pristine (0001) facet of Ti, ordered monolayer of the amine C8H19N (R-NH2 → RNH2*, R = octyl)
functional: r2SCAN+rVV10 on rev-vdW-DF2 geometries
remark: this kind of calculation missed its lab check; r2SCAN+rVV10's magnetism here may be an artefact; at one density or more, without spin, though the layer may be magnetic
molecular areal density of lowest energy per molecule (candidates 3.85, 4.49 and 5.39): 3.85 molecules/nm²

clean NiAl(110) surface, ordered monolayer of the alcohol C12H26O (R-OH → RO* + ½ H2, R = dodecyl)
functional: r2SCAN+rVV10 on rev-vdW-DF2 geometries
remark: this kind of calculation missed its lab check
grafting density that minimizes the energy per molecule (candidates 3.46 and 4.33): 4.33 molecules/nm²

pristine (110) facet of Cu, ordered monolayer of the carboxylic acid C7H6O2 (R-COOH → RCOO* + ½ H2, R = phenyl)
functional: BEEF-vdW on rev-vdW-DF2 geometries
remark: this kind of calculation missed its lab check
molecular areal density of lowest energy per molecule (candidates 3.19, 3.72 and 4.46): 3.72 molecules/nm²

bare tetragonal SrTiO3(001), SrO-ended, ordered monolayer of the sulfonic acid C6H6O3S (R-SO3H → RSO3* + H*, R = phenyl, H* on a surface anion)
functional: rev-vdW-DF2
remark: this kind of calculation missed its lab check; at one density or more, includes a rearrangement of the surface
molecular areal density of lowest energy per molecule (candidates 2.2, 3.3 and 4.95): 2.20 molecules/nm²

adsorbate-free θ-phase TaN(0001) with Ta as the top layer, ordered monolayer of the thiol C10H5F17S (R-SH → RS* + ½ H2, R = 1H,1H,2H,2H-perfluorodecyl)
functional: BEEF-vdW on rev-vdW-DF2 geometries
remark: this kind of calculation missed its lab check
molecular areal density of lowest energy per molecule (candidates 2.69, 3.36 and 3.84): 3.36 molecules/nm²

bare CoSi2(111), ending in a Si-Co-Si trilayer, ordered monolayer of the amine C8H19N (R-NH2 → RNH2*, R = octyl)
functional: r2SCAN+rVV10 on rev-vdW-DF2 geometries
remark: this kind of calculation missed its lab check; at one density or more, not every molecule is bonded to the surface
molecular areal density of lowest energy per molecule (candidates 3.28, 4.1 and 5.47): 3.28 molecules/nm²

clean TiN(100) surface, ordered monolayer of the phosphonic acid C6H2F5O3P (R-PO(OH)2 → RPO3H* + ½ H2, R = pentafluorophenyl)
functional: rev-vdW-DF2
remark: this kind of calculation missed its lab check
molecular areal density of lowest energy per molecule (candidates 2.8, 3.2 and 3.74): 3.20 molecules/nm²

bare Pt(111), ordered monolayer of the alkyne C8H6 (R-C≡CH → RCC* + ½ H2, R = phenyl)
functional: rev-vdW-DF2
remark: this kind of calculation missed its lab check; at one density or more, includes a rearrangement of the surface
molecular areal density of lowest energy per molecule (candidates 3.75, 4.28 and 5): 3.75 molecules/nm²

pristine (111) facet of Ni, ordered monolayer of the thiol C6HF5S (R-SH → RS* + ½ H2, R = pentafluorophenyl)
functional: BEEF-vdW on rev-vdW-DF2 geometries
remark: this kind of calculation missed its lab check; at one density or more, a lower structure may have been missed
molecular areal density of lowest energy per molecule (candidates 2.75, 3.21 and 3.85): 3.85 molecules/nm²

clean RuAl(110) surface, ordered monolayer of the phosphonic acid C6H7O3P (R-PO(OH)2 → RPO3H* + ½ H2, R = phenyl)
functional: rev-vdW-DF2
remark: this kind of calculation missed its lab check; r2SCAN+rVV10's magnetism here may be an artefact; at one density or more, a ring has leant over, and binds through its carbons
grafting density that minimizes the energy per molecule (candidates 3.19 and 3.99): 3.19 molecules/nm²

bare w-ZnO(10$\bar{1}$0), ordered monolayer of the amine C6H7N (R-NH2 → RNH2*, R = phenyl)
functional: BEEF-vdW on rev-vdW-DF2 geometries
remark: this kind of calculation missed its lab check
molecular areal density of lowest energy per molecule (candidates 2.39, 2.98 and 3.98): 2.98 molecules/nm²